Calculated properties

r2SCAN+rVV10 gives the reaction AsH2C(CH3)3(g) + Cl* → AsHC(CH3)3* + HCl(g) (exchange with a surface group; the molecule's H atom bonds to the surface group's Cl atom, and the rest of the molecule stays on the surface) at a surface Ga atom on otherwise clean GaP(001)-2×4 with mixed dimers (a neighbouring P bears H, 2.36 nm² cell) a change in the supercell dipole moment along the outward surface normal from the pre-reaction surface to the TS of 0.53 e Å and a change in outward dipole moment per cell from the pre-reaction to the post-reaction surface (any gaseous product removed) of 0.58 e Å. r²SCAN gives an O atom (bonded to 2 In and 1 Ga; to 3 In and 1 Ga without the defect; 2.91 Å from the defect) at interstitial H (charge +1; as a hydroxyl; nearest metals Ga at 2.6 Å, Zn at 2.6 Å, In at 2.7 Å, In at 2.7 Å and In at 2.7 Å) in amorphous InGaZnO_x (In/Ga/Zn molar ratio 2/3/1) (remark: not checked against measurements; a learned potential made the glass; the structure isn't a minimum in HSE06; includes a lasting rearrangement of the glass; without the cell's charged background, about 0.2 eV higher per unit of positive charge; with the core hole its sign may differ) an O 1s binding energy shift in the initial-state approximation, relative to the O mean in the pristine film of -0.07 eV and an O 1s BE shift (initial state only, same atom, defective minus pristine) of -0.12 eV. GGA-PBEsol gives PtAl2 (Fm-3m) (fluorite-type structure, in biaxial tension in (111), equal strains in the plane, free along its normal) (remark: not checked against measurements; in r2SCAN an instability sets in before the peak) a first-peak true stress of the perfect crystal in biaxial tension of 23.1 GPa and a biaxial engineering strain ε$_{peak}$ corresponding to the peak stress of 18 %. transition-state theory on r2SCAN+rVV10 predicts that the reaction Fe(CO)5 → Fe(CO)4* + CO (neutral ligand's displacement) on hydroxylated m-HfO$_{2}$($\bar{1}$11) (2.3 terminal OH nm⁻², 2.3 bridging OH nm⁻²) (slab model with a 1.31 nm² lateral cell) (remark: not checked against measurements) has a log10 of the surface reaction rate constant in s⁻¹, starting from the adsorbed state, at 300 °C of 1.3 and a log10 of the surface reaction rate constant in s⁻¹, starting from the adsorbed state, at 400 °C of 3.1. RPBE//r2SCAN+rVV10 gives the etch step (*Si)3SiBr + HF(g) → (*Si)2SiBrF + *SiH (HF breaking the Si-Si back bond) on Si(111) surface with each topmost Si atom bonded to one Br atom (simulation box with 1.15 nm² in-plane area) (remark: r2SCAN+rVV10 missed its lab check on barriers; a higher saddle may lie on the way; other bonds change too) an E$_{act}$ (adsorbed reactants → TS) of 2.95 eV and a ΔE‡ measured from the separated reactants of 2.95 eV. LC-ωPBE-D3(BJ)/SMD//B3LYP-D4 gives the reaction of Si(SiH$_{3}$)F$_{2}$-H with H$_{3}$O⁺ in water that cleaves the Si-H bond by acid hydrolysis (cluster model of silicon) (associative pathway, 3 additional explicit waters, etchant concentration 1 mol/L) (remark: this method missed its lab check; probably too high, as the hydronium must stay beside the bond) a G(reactant complex) − G(separated reactants) at 25 °C of 35.5 kJ/mol, a G(first intermediate, adduct) − G(separated reactants) at 25 °C of 52.6 kJ/mol, a relative free energy at 25 °C of the adduct formed as the second intermediate, with the sum of the isolated reactants set to zero of 70.8 kJ/mol, a Gibbs energy of the third transition state relative to the separated reactants, Si-H breaks and H transfer, 25 °C of 101.5 kJ/mol and a Gibbs energy ΔG of the post-reactive complex relative to the reactants at infinite separation (25 °C) of -46.9 kJ/mol. transition-state theory with Eckart tunneling on ωB97M-V//ωB97X-D3(BJ) gives the metathesis reaction Al(CH$_{3}$)$_{2}$Cl + BCl$_{3}$ → Al(CH$_{3}$)Cl$_{2}$ + BCl$_{2}$CH$_{3}$ in the gas phase (remark: not checked against measurements) a base-10 logarithm of the limiting high-pressure rate constant k$_{∞}$ in cm³ molecule⁻¹ s⁻¹ at 100 °C of -17.1, a base-10 logarithm of the limiting high-pressure rate constant k$_{∞}$ in cm³ molecule⁻¹ s⁻¹ at 200 °C of -16.6, a base-10 logarithm of the limiting high-pressure rate constant k$_{∞}$ in cm³ molecule⁻¹ s⁻¹ at 300 °C of -16.3 and a base-10 logarithm of the limiting high-pressure rate constant k$_{∞}$ in cm³ molecule⁻¹ s⁻¹ at 400 °C of -16.0. rev-vdW-DF2//r2SCAN+rVV10 predicts that the ligand transfer F* + SiCl3(CH3) → Cl* + SiFCl2(CH3), which hands Cl to a top Sc atom (originally bonded to 5 F) on ScF$_{3}$(100) slab at its fivefold-coordinated site (periodic surface cell, 1.62 nm² in area) (remark: not checked against measurements) has an energy of the most strongly bound state found relative to the separated reactants of -1.11 eV and an energy of the separated products relative to the most strongly bound state found of 0.78 eV. optB88-vdW//rev-vdW-DF2 gives Ni(iPr-amd)2 adsorbed on Al/Ni-terminated NiAl(110) precovered with 1.8 CH3CH(CH2)CH3 per nm² (1.64 nm² cell, iPr-amd: N,N'-diisopropylacetamidinate) (remark: the same calculation in rev-vdW-DF2 missed its lab check on clean surfaces) an E$_{ads}$ (negative if bound) of -2.28 eV and a shift in adsorption energy vs. the clean surface (positive if weaker) of 0.09 eV. DD-PBE0 on HSE06 geometries predicts that the lanthanum–scandium complex (La$_{\mathrm{Zr}}$–Sc$_{\mathrm{Hf}}$) in ordered Hf$_{0.5}$Zr$_{0.5}$O$_{2}$ (Pc, #7) (polar orthorhombic phase, Hf and Zr in alternate (001) planes, charge -1, spin 1/2, about C1 symmetry, nucleus: Zr with 7 O at 2.03 to 2.28 Å, 2.09 Å from the atom with the most spin) (remark: this charge is never the stable one; the isotropic part lacks core polarization) has a ⁹¹Zr anisotropic hyperfine coupling constant b (A∥ = a + 2b) of -0.56 MHz. transition-state theory on RPBE//r2SCAN+rVV10 gives the reaction O-SiH(NMe2)2* + NH3 → O-Si(NH2)(NMe2)2* + H2 (co-reactant's ligand exchange; following O-H* + SiH(NMe2)3 → O-SiH(NMe2)2* + HNMe2; the grafted Si is bonded to one O of the surface) on α-cristobalite SiO2(101) with 4.9 single silanols per nm² (1.63 nm² cell) (remark: r2SCAN+rVV10 missed its lab check on barriers; a higher saddle may lie on the way) a log10(r/s⁻¹) per free site from the gas at 1 Torr and 100 °C of -18.5, a log10(r/s⁻¹) per free site from the gas at 1 Torr and 200 °C of -14.3, a log10(r/s⁻¹) per free site from the gas at 1 Torr and 300 °C of -11.6, a log10(r/s⁻¹) per free site from the gas at 1 Torr and 400 °C of -9.6, a base-10 logarithm of the forward reaction rate constant (s⁻¹) from the adsorbed complex at 100 °C of -12.1 and a base-10 logarithm of the forward reaction rate constant (s⁻¹) from the adsorbed complex at 200 °C of -7.2. RPBE gives InAs (F-43m) (under a constant hydrostatic tension of 2 GPa, in tension along [100], other stresses relaxed, stress and strain counted from the hydrostatic state) a true tensile stress at 30% strain of 9.81 GPa, a true tensile stress at 32.5% strain of 9.93 GPa, a true tensile stress at 35% strain of 9.97 GPa, a true tensile stress at 37.5% strain of 9.90 GPa, a true tensile stress at 40% strain of 9.78 GPa and a true tensile stress at 42.5% strain of 9.52 GPa. rev-vdW-DF2 predicts that hydrogen loss from adsorbed SiH$_{3}$CH$_{3}$ (SiH$_{3}$CH$_{3}$* → SiH$_{2}$CH$_{3}$* + H*) on the Si/Ti-terminated C54-TiSi$_{2}$(131) slab with bulk axes a < b < c (remark: this method missed its lab check) has a reaction barrier measured from the adsorbed reactant of 0.04 eV and an apparent activation energy relative to the gas-phase reactant of -1.13 eV. rev-vdW-DF2 predicts that substitutional Pd at a lattice site 3.9 Å below the stepped Ru(10$\bar{1}$5) surface has a perpendicular height of palladium measured from the outermost atoms of the clean surface of -3.87 Å, a Pd offset from the lattice site of 0.01 Å, a nearest-neighbor Pd–Ru distance of 2.67 Å, a net charge on palladium (Bader partitioning) of -0.26 e and a maximum atomic displacement d$_{max}$ in the host of 0.06 Å. HSE06 on r2SCAN geometries predicts that an O atom (bonded to 3 In and 1 Ga; 2.96 Å from the defect) at interstitial H (charge +1; as a hydroxyl; nearest metals In at 2.5 Å, In at 2.6 Å, In at 2.8 Å, Ga at 2.9 Å and In at 3.0 Å) in amorphous indium gallium oxide with an atomic In:Ga ratio of 2:1 (remark: such values missed their lab check; a learned potential made the glass; includes a lasting rearrangement of the glass) has an oxygen-17 quadrupolar coupling C_Q of -2.44 MHz. HSE06 on r2SCAN geometries gives an O atom (bonded to 1 In and 3 Zn; 2.95 Å from the defect) at an O vacancy (charge 0; the missing O was bonded to 1 In and 3 Zn; nearest metals Zn at 1.5 Å, Zn at 1.7 Å, Zn at 1.8 Å, In at 2.8 Å and In at 2.9 Å) in amorphous indium zinc oxide with an atomic In:Zn ratio of 1:2 (remark: such values missed their lab check; a learned potential made the glass) an oxygen-17 quadrupolar coupling C_Q of 1.29 MHz. r2SCAN+rVV10 gives polar o-phase ZrO$_{2}$ (Pca21, No. 29) with S at an anion-site fraction of 1.56% (stress-free Zr$_{32}$O$_{63}$S cell, monodomain, 1 = long axis, 3 = polarization direction with fluorite as the nonpolar reference) (remark: not checked against measurements) a piezoelectric strain coefficient d$_{33}$ of -3.0 pm/V, a piezoelectric strain coefficient d$_{31}$ of -2.3 pm/V, a piezoelectric strain coefficient d$_{32}$ of -3.2 pm/V, a piezoelectric strain coefficient d$_{15}$ of -2.9 pm/V, a piezoelectric strain coefficient d$_{24}$ of 8.8 pm/V and a d$_{33}$,f of a substrate-clamped film along the c axis of -4.83 pm/V. harmonic transition-state theory on RPBE//rev-vdW-DF2 predicts that the step from cyclo[CCHCHCHCHCH]* and O* (initial state) to cyclo[CCCHCHCHCH]* and OH* (final state) on the Ir(100) facet (remark: the barrier may be too low, as DFT didn't follow the whole path) has a log10 of the site-normalized forward rate constant in s⁻¹ at unit coverages, 200 °C of 4.8, a log10 of the site-normalized forward rate constant in s⁻¹ at unit coverages, 300 °C of 6.2, a log10 of the site-normalized forward rate constant in s⁻¹ at unit coverages, 400 °C of 7.2 and a log10 of the reverse rate constant in s⁻¹ at 300 °C, per site at unit coverages of 1.7. binary-encounter-Bethe (BEB) theory on G0W0 levels//ωB97X-D3(BJ) predicts that gaseous AlMe3(NH3) (name: amminetrimethylaluminium) (remark: not checked against measurements) has a Maxwellian electron-impact ionization rate coefficient at T$_{e}$ = 2 eV of 5.6e-16 m³/s, a Maxwellian electron-impact ionization rate coefficient at T$_{e}$ = 3 eV of 4.3e-15 m³/s, a Maxwellian electron-impact ionization rate coefficient at T$_{e}$ = 5 eV of 2.6e-14 m³/s and a Maxwellian electron-impact ionization rate coefficient at T$_{e}$ = 10 eV of 1.3e-13 m³/s. r2SCAN with semicore states predicts that an O atom (bonded to 1 In and 3 Zn at 1.85 to 2.25 Å) in amorphous InGaZnO_x (In/Ga/Zn molar ratio 2/1/3) (quenched structure 5, no defects) (remark: such values missed their lab check; a learned potential made the glass) has an oxygen-17 quadrupolar coupling C_Q of 3.45 MHz. r2SCAN+rVV10 predicts that Au(111) slab, initially bare, with F surface coverage of 3.4 atoms per square nanometre (periodic surface cell, 0.87 nm² in area) (remark: from a provisional projection) has a pre-modification mean ICOHP of the Au-Au back bonds that survive, at surface Au that becomes bonded to 1 added F of -0.68 eV and a mean ICOHP of the intact Au–Au back bonds after modification, for surface Au bonded to 1 added F of -0.66 eV. RPBE on rescaled r2SCAN geometries predicts that interstitial F in Zr (P63/mmc) (most stable site, F next to 6 Zr, F taken from F2 gas) (remark: not checked against measurements) has a dissolution energy neglecting zero-point vibrations of -3.30 eV and a ZPE-corrected solution energy (ZPE from r2SCAN) of -3.28 eV. HSE06-D3(BJ) on r2SCAN+rVV10 geometries gives 1H-MoSe$_{2}$ monolayer (free-standing) with one upper-face Se replaced by O, plus one He atom (at the penetration transition state) a maximum magnitude of an atomic moment opposed to the main moment, PAW-sphere integrated of 0.80 μ_B, a magnitude of the largest atomic moment in its PAW sphere of 0.82 μ_B and a computed electronic bandgap at the Gamma point (periodic sheet, 81 atoms) of 1.42 eV. r²SCAN predicts that an O atom (bonded to 4 Zn; 2.78 Å from the defect) at an O vacancy with one H 2.3 Å away (charge -1; as H on metal; the missing O was bonded to 1 In and 4 Zn; the metals nearest to the vacant site are Zn at 1.5 Å, Zn at 1.7 Å, Zn at 2.0 Å, Zn at 2.4 Å and In at 2.4 Å) in amorphous indium zinc oxide with an atomic In:Zn ratio of 1:5 (remark: such values missed their lab check; a learned potential made the glass; it may ionize in a larger cell; metals trap two of the electrons, and in HSE06 such forms are almost never as stable as charge +1) has an oxygen-17 quadrupolar coupling C_Q of 3.78 MHz and a quadrupole asymmetry parameter η of 0.35.